DFT results

reaction HBr + InCl2(PH2)(H2O) → PH3 + InBrCl2(H2O) in aqueous solution, undissociated species, c = 1 mol/L, pure H2O as implicit solvent only by r²SCAN-D4/SMD//B3LYP-D4 (remark: checked against only a few measurements) => Gibbs energy of reaction at 25 °C -60.8 kJ/mol
reaction H3PO4 + Si(OH)2(OSiH3)(CH2SiH3) → Si(OH)2(CH2SiH3)(OP(O)(OH)2) + SiH3(OH) in aqueous solution, undissociated species, c = 1 mol/L, pure H2O as implicit solvent only by ωB97M-V/SMD//B3LYP-D4 (remark: checked against only a few measurements) => Gibbs energy of reaction at 25 °C 6.9 kJ/mol, electronic energy of reaction 2.8 kJ/mol